Relaxed structures from a DFT study of CH3OH adsorbed on Ir(211) precovered with 9.1 CO per nm²

They can include metastable forms and reference structures, such as a clean host or a free molecule. Learned potentials proposed many of the starting structures, and made any amorphous part.

A slab (C11H4Ir72O11), relaxed in rev-vdW-DF2 with the first 36 atoms held:
98
Lattice="10.5678 0 0 -2.1136 10.3543 0 0 0 25" pbc="T T F"
Ir 9.511 0.863 6
Ir 7.397 2.589 6
Ir 5.284 4.314 6
Ir 3.17 6.04 6
Ir 1.057 7.766 6
Ir -1.057 9.492 6
Ir 3.523 0 6.788
Ir 1.409 1.726 6.788
Ir -0.705 3.451 6.788
Ir 7.75 5.177 6.788
Ir 5.636 6.903 6.788
Ir 3.523 8.629 6.788
Ir 5.988 0.863 7.575
Ir 3.875 2.589 7.575
Ir 1.761 4.314 7.575
Ir -0.352 6.04 7.575
Ir 8.102 7.766 7.575
Ir 5.988 9.492 7.575
Ir 0 0 8.363
Ir 8.454 1.726 8.363
Ir 6.341 3.451 8.363
Ir 4.227 5.177 8.363
Ir 2.114 6.903 8.363
Ir 0 8.629 8.363
Ir 2.466 0.863 9.151
Ir 0.352 2.589 9.151
Ir 8.806 4.314 9.151
Ir 6.693 6.04 9.151
Ir 4.579 7.766 9.151
Ir 2.466 9.492 9.151
Ir 7.045 0 9.938
Ir 4.932 1.726 9.938
Ir 2.818 3.451 9.938
Ir 0.705 5.177 9.938
Ir -1.409 6.903 9.938
Ir 7.045 8.629 9.938
Ir 9.502 0.855 10.707
Ir 7.391 2.576 10.711
Ir 5.276 4.303 10.709
Ir 3.167 6.033 10.702
Ir 1.051 7.751 10.703
Ir -1.07 9.482 10.696
Ir 1.394 1.726 11.471
Ir 9.857 3.434 11.508
Ir 7.742 5.165 11.507
Ir 5.627 6.889 11.503
Ir 3.518 8.613 11.504
Ir 1.406 10.342 11.479
Ir 5.99 0.847 12.307
Ir 3.878 2.597 12.29
Ir 1.752 4.313 12.298
Ir -0.358 6.028 12.302
Ir 8.096 7.756 12.303
Ir 5.989 9.475 12.3
Ir 6.34 3.446 13.036
Ir 2.099 6.908 13.044
Ir 8.454 1.706 13.053
Ir 4.215 5.174 13.052
Ir -0.008 8.641 13.069
Ir -2.097 10.341 13.06
Ir 2.465 0.847 13.754
Ir 2.416 9.507 13.835
Ir 0.34 2.505 13.976
Ir 8.786 4.259 13.962
Ir 6.655 5.997 13.96
Ir 4.516 7.728 13.975
Ir 4.949 1.756 14.585
Ir 2.83 3.437 14.599
Ir 0.761 5.226 14.603
Ir -1.391 6.916 14.608
Ir 7.086 8.684 14.599
Ir 4.916 10.352 14.61
H 0.979 8.169 15.536
C 0.221 1.919 15.725
C 8.505 3.7 15.706
C 6.273 5.529 15.71
C 4.096 7.356 15.739
O 1.682 8.788 15.861
C 5.308 2.114 16.375
C 1.066 5.572 16.404
C 7.42 9.033 16.395
H 0.336 10.311 16.434
C 2.839 3.405 16.461
C 9.116 6.819 16.467
C 4.893 10.265 16.468
O 0.203 1.572 16.828
O 8.36 3.361 16.8
O 6.059 5.258 16.811
O 3.875 7.152 16.853
C 1.092 9.64 16.876
H 1.904 10.225 17.32
O 5.549 2.373 17.476
O 1.276 5.852 17.508
O 7.667 9.288 17.497
O 2.819 3.35 17.616
O 9.045 6.713 17.617
H 0.632 8.995 17.639
O 4.838 10.178 17.62

A slab (C11H4Ir72O11), relaxed in rev-vdW-DF2 with the first 36 atoms held:
98
Lattice="10.5678 0 0 -2.1136 10.3543 0 0 0 25" pbc="T T F"
Ir 9.511 0.863 6
Ir 7.397 2.589 6
Ir 5.284 4.314 6
Ir 3.17 6.04 6
Ir 1.057 7.766 6
Ir -1.057 9.492 6
Ir 3.523 0 6.788
Ir 1.409 1.726 6.788
Ir -0.705 3.451 6.788
Ir 7.75 5.177 6.788
Ir 5.636 6.903 6.788
Ir 3.523 8.629 6.788
Ir 5.988 0.863 7.575
Ir 3.875 2.589 7.575
Ir 1.761 4.314 7.575
Ir -0.352 6.04 7.575
Ir 8.102 7.766 7.575
Ir 5.988 9.492 7.575
Ir 0 0 8.363
Ir 8.454 1.726 8.363
Ir 6.341 3.451 8.363
Ir 4.227 5.177 8.363
Ir 2.114 6.903 8.363
Ir 0 8.629 8.363
Ir 2.466 0.863 9.151
Ir 0.352 2.589 9.151
Ir 8.806 4.314 9.151
Ir 6.693 6.04 9.151
Ir 4.579 7.766 9.151
Ir 2.466 9.492 9.151
Ir 7.045 0 9.938
Ir 4.932 1.726 9.938
Ir 2.818 3.451 9.938
Ir 0.705 5.177 9.938
Ir -1.409 6.903 9.938
Ir 7.045 8.629 9.938
Ir 9.505 0.852 10.706
Ir 7.389 2.576 10.7
Ir 5.272 4.307 10.703
Ir 3.167 6.034 10.705
Ir 1.047 7.755 10.708
Ir -1.069 9.48 10.71
Ir 1.392 1.717 11.507
Ir 9.865 3.437 11.472
Ir 7.738 5.174 11.48
Ir 5.625 6.891 11.515
Ir 3.512 8.615 11.502
Ir 1.398 10.345 11.504
Ir 5.98 0.853 12.3
Ir 3.867 2.58 12.297
Ir 1.766 4.301 12.295
Ir -0.34 6.043 12.293
Ir 8.092 7.769 12.307
Ir 5.973 9.49 12.298
Ir 10.548 0 13.047
Ir 2.115 6.889 13.047
Ir -0.006 8.626 13.037
Ir 8.435 1.744 13.062
Ir 6.347 3.45 13.083
Ir 4.242 5.161 13.053
Ir 8.793 4.309 13.75
Ir 6.713 5.998 13.842
Ir 2.402 0.829 13.963
Ir 0.273 2.563 13.976
Ir 4.558 7.7 13.979
Ir 2.427 9.436 13.964
Ir 7.092 0.057 14.6
Ir 4.914 1.713 14.602
Ir 2.872 3.53 14.602
Ir 0.71 5.197 14.593
Ir -1.4 6.895 14.587
Ir 7.069 8.647 14.6
C 1.874 0.397 15.685
C -0.258 2.376 15.737
C 1.963 8.883 15.669
C 4.329 7.331 15.769
O 6.377 5.392 16.011
H 6.905 3.415 16.11
C 3.391 3.957 16.332
C 7.306 0.549 16.379
C 4.724 1.546 16.447
C 0.898 5.261 16.445
C -1.284 7.04 16.436
C 7.144 8.879 16.444
H 6.477 6.208 16.538
C 7.078 4.321 16.7
O 1.672 8.55 16.735
O 1.542 0.14 16.761
O 9.984 2.313 16.845
H 8.155 4.532 16.769
O 4.241 7.151 16.91
O 3.764 4.273 17.382
O 7.476 0.912 17.466
O 4.559 1.388 17.581
O 1.004 5.3 17.596
O -1.216 7.128 17.589
O 7.197 9.017 17.593
H 6.638 4.212 17.702

A slab (C11H4Ir72O11), relaxed in rev-vdW-DF2 with the first 36 atoms held:
98
Lattice="10.5678 0 0 -2.1136 10.3543 0 0 0 25" pbc="T T F"
Ir 9.511 0.863 6
Ir 7.397 2.589 6
Ir 5.284 4.314 6
Ir 3.17 6.04 6
Ir 1.057 7.766 6
Ir -1.057 9.492 6
Ir 3.523 0 6.788
Ir 1.409 1.726 6.788
Ir -0.705 3.451 6.788
Ir 7.75 5.177 6.788
Ir 5.636 6.903 6.788
Ir 3.523 8.629 6.788
Ir 5.988 0.863 7.575
Ir 3.875 2.589 7.575
Ir 1.761 4.314 7.575
Ir -0.352 6.04 7.575
Ir 8.102 7.766 7.575
Ir 5.988 9.492 7.575
Ir 0 0 8.363
Ir 8.454 1.726 8.363
Ir 6.341 3.451 8.363
Ir 4.227 5.177 8.363
Ir 2.114 6.903 8.363
Ir 0 8.629 8.363
Ir 2.466 0.863 9.151
Ir 0.352 2.589 9.151
Ir 8.806 4.314 9.151
Ir 6.693 6.04 9.151
Ir 4.579 7.766 9.151
Ir 2.466 9.492 9.151
Ir 7.045 0 9.938
Ir 4.932 1.726 9.938
Ir 2.818 3.451 9.938
Ir 0.705 5.177 9.938
Ir -1.409 6.903 9.938
Ir 7.045 8.629 9.938
Ir 9.496 0.844 10.702
Ir 7.386 2.584 10.705
Ir 5.28 4.308 10.708
Ir 3.158 6.025 10.714
Ir 1.053 7.761 10.708
Ir -1.058 9.48 10.704
Ir 1.404 1.718 11.469
Ir 9.857 3.444 11.47
Ir 7.743 5.161 11.505
Ir 5.622 6.896 11.514
Ir 3.518 8.613 11.516
Ir 1.397 10.343 11.508
Ir 5.98 0.862 12.295
Ir 3.873 2.574 12.297
Ir 1.769 4.322 12.295
Ir -0.362 6.035 12.294
Ir 8.107 7.75 12.292
Ir 5.993 9.494 12.304
Ir 6.333 3.445 13.043
Ir -0.005 8.619 13.04
Ir 10.558 0.012 13.059
Ir 8.471 1.72 13.057
Ir 4.216 5.181 13.076
Ir 2.121 6.894 13.079
Ir 0.34 2.576 13.75
Ir 4.567 7.759 13.841
Ir 2.385 0.815 13.976
Ir 8.78 4.231 13.973
Ir 6.657 5.993 13.964
Ir 2.43 9.45 13.97
Ir 7.078 0.041 14.59
Ir 4.978 1.791 14.599
Ir 2.791 3.425 14.598
Ir 0.694 5.154 14.595
Ir -1.348 6.966 14.6
Ir 7.06 8.633 14.588
C 1.721 0.492 15.675
C 8.615 3.593 15.702
C 6.41 5.553 15.74
C 2.114 9.245 15.77
O 4.352 7.42 16.116
C 7.348 0.276 16.417
C 5.275 2.18 16.393
H 3.622 5.543 16.424
C -0.918 7.407 16.352
C 7.113 8.544 16.447
C 2.722 3.267 16.452
C 0.613 5.1 16.453
H 4.349 8.311 16.517
O 1.288 0.332 16.735
O 8.554 3.199 16.786
O 6.308 5.285 16.86
C 3.579 6.509 16.933
O 1.954 9.181 16.917
H 2.539 6.843 17.019
O -0.607 7.734 17.418
O 5.488 2.466 17.494
O 7.527 0.437 17.55
O 2.661 3.136 17.6
O 0.533 5.048 17.607
O 7.107 8.454 17.601
H 4.049 6.441 17.924

A slab (C11H4Ir72O11), relaxed in rev-vdW-DF2 with the first 36 atoms held:
98
Lattice="10.5678 0 0 -2.1136 10.3543 0 0 0 25" pbc="T T F"
Ir 9.511 0.863 6
Ir 7.397 2.589 6
Ir 5.284 4.314 6
Ir 3.17 6.04 6
Ir 1.057 7.766 6
Ir -1.057 9.492 6
Ir 3.523 0 6.788
Ir 1.409 1.726 6.788
Ir -0.705 3.451 6.788
Ir 7.75 5.177 6.788
Ir 5.636 6.903 6.788
Ir 3.523 8.629 6.788
Ir 5.988 0.863 7.575
Ir 3.875 2.589 7.575
Ir 1.761 4.314 7.575
Ir -0.352 6.04 7.575
Ir 8.102 7.766 7.575
Ir 5.988 9.492 7.575
Ir 0 0 8.363
Ir 8.454 1.726 8.363
Ir 6.341 3.451 8.363
Ir 4.227 5.177 8.363
Ir 2.114 6.903 8.363
Ir 0 8.629 8.363
Ir 2.466 0.863 9.151
Ir 0.352 2.589 9.151
Ir 8.806 4.314 9.151
Ir 6.693 6.04 9.151
Ir 4.579 7.766 9.151
Ir 2.466 9.492 9.151
Ir 7.045 0 9.938
Ir 4.932 1.726 9.938
Ir 2.818 3.451 9.938
Ir 0.705 5.177 9.938
Ir -1.409 6.903 9.938
Ir 7.045 8.629 9.938
Ir 9.5 0.849 10.706
Ir 7.39 2.588 10.703
Ir 5.28 4.304 10.706
Ir 3.154 6.019 10.708
Ir 1.046 7.76 10.706
Ir -1.055 9.483 10.703
Ir 1.396 1.715 11.507
Ir 9.857 3.439 11.508
Ir 7.734 5.169 11.505
Ir 5.632 6.895 11.472
Ir 3.515 8.62 11.471
Ir 1.406 10.336 11.511
Ir 5.976 0.862 12.294
Ir 3.87 2.577 12.297
Ir 1.751 4.304 12.312
Ir -0.367 6.039 12.3
Ir 8.1 7.759 12.3
Ir 5.989 9.497 12.292
Ir 8.456 1.725 13.041
Ir -0.004 8.613 13.044
Ir 10.56 -0.001 13.056
Ir 6.326 3.442 13.055
Ir 4.22 5.189 13.058
Ir 2.126 6.894 13.067
Ir 0.344 2.577 13.845
Ir 4.57 7.753 13.753
Ir 2.422 0.817 13.965
Ir 8.769 4.266 13.962
Ir 6.615 6.012 13.973
Ir 2.464 9.405 13.982
Ir 7.089 0.049 14.589
Ir 4.934 1.724 14.606
Ir 2.85 3.494 14.594
Ir 0.71 5.185 14.599
Ir -1.38 6.949 14.6
Ir 7.032 8.64 14.608
C 2.131 0.243 15.689
H 10.076 0.867 15.742
C 8.327 3.882 15.713
C 6.063 5.747 15.72
C 2.364 8.733 15.707
O -0.333 1.825 15.895
C 7.393 0.508 16.363
C 3.158 3.853 16.393
C -1.178 7.297 16.417
C 4.874 1.651 16.465
C 0.753 5.285 16.455
C 6.917 8.609 16.466
O 8.033 3.706 16.817
O 5.734 5.632 16.82
O 2.326 8.311 16.782
O -0.117 10.225 16.777
C 0.129 2.083 17.252
H 1.207 2.276 17.258
O 7.647 0.826 17.448
O 3.369 4.111 17.501
O -1.023 7.539 17.537
O 4.799 1.557 17.616
H -0.415 2.953 17.629
O 0.779 5.336 17.611
O 6.821 8.564 17.619
H -0.099 1.208 17.872

A slab (C10Ir72O10), relaxed in rev-vdW-DF2 with the first 36 atoms held:
92
Lattice="10.5678 0 0 -2.1136 10.3543 0 0 0 25" pbc="T T F"
Ir 9.511 0.863 6
Ir 7.397 2.589 6
Ir 5.284 4.314 6
Ir 3.17 6.04 6
Ir 1.057 7.766 6
Ir -1.057 9.492 6
Ir 3.523 0 6.788
Ir 1.409 1.726 6.788
Ir -0.705 3.451 6.788
Ir 7.75 5.177 6.788
Ir 5.636 6.903 6.788
Ir 3.523 8.629 6.788
Ir 5.988 0.863 7.575
Ir 3.875 2.589 7.575
Ir 1.761 4.314 7.575
Ir -0.352 6.04 7.575
Ir 8.102 7.766 7.575
Ir 5.988 9.492 7.575
Ir 0 0 8.363
Ir 8.454 1.726 8.363
Ir 6.341 3.451 8.363
Ir 4.227 5.177 8.363
Ir 2.114 6.903 8.363
Ir 0 8.629 8.363
Ir 2.466 0.863 9.151
Ir 0.352 2.589 9.151
Ir 8.806 4.314 9.151
Ir 6.693 6.04 9.151
Ir 4.579 7.766 9.151
Ir 2.466 9.492 9.151
Ir 7.045 0 9.938
Ir 4.932 1.726 9.938
Ir 2.818 3.451 9.938
Ir 0.705 5.177 9.938
Ir -1.409 6.903 9.938
Ir 7.045 8.629 9.938
Ir 9.502 0.858 10.709
Ir 7.388 2.577 10.715
Ir 5.274 4.303 10.715
Ir 3.167 6.03 10.709
Ir 1.049 7.75 10.7
Ir -1.071 9.481 10.7
Ir 1.391 1.722 11.474
Ir 9.856 3.438 11.517
Ir 7.739 5.164 11.506
Ir 5.624 6.893 11.517
Ir 3.523 8.61 11.474
Ir 1.403 10.348 11.459
Ir 6 0.865 12.294
Ir 3.875 2.601 12.294
Ir 1.754 4.307 12.301
Ir -0.358 6.032 12.297
Ir 8.095 7.758 12.297
Ir 5.982 9.482 12.301
Ir 8.453 1.712 13.051
Ir 6.333 3.442 13.063
Ir 4.214 5.173 13.051
Ir 2.095 6.912 13.074
Ir 0.012 8.643 13.075
Ir -2.101 10.338 13.074
Ir 2.462 0.823 13.751
Ir 2.428 9.48 13.751
Ir 0.345 2.506 13.984
Ir 8.779 4.272 13.958
Ir 6.657 6.005 13.958
Ir 4.5 7.742 13.984
Ir 7.059 0.042 14.592
Ir 4.855 1.632 14.624
Ir 2.857 3.473 14.592
Ir 0.719 5.183 14.6
Ir -1.33 6.999 14.601
Ir 7.049 8.644 14.6
C 0.217 1.855 15.716
C 8.481 3.797 15.725
C 6.252 5.618 15.725
C 3.887 7.487 15.716
C -0.724 7.741 16.195
C 7.304 0.433 16.399
C 4.563 1.274 16.429
C 3.191 3.792 16.399
C 0.712 5.258 16.464
C 7.123 8.652 16.464
O 0.162 1.447 16.795
O 8.332 3.514 16.834
O 6.004 5.416 16.834
O 3.499 7.351 16.795
O -0.281 8.283 17.115
O 7.479 0.708 17.508
O 4.341 1.003 17.528
O 3.425 4.018 17.508
O 0.688 5.295 17.618
O 7.165 8.636 17.618
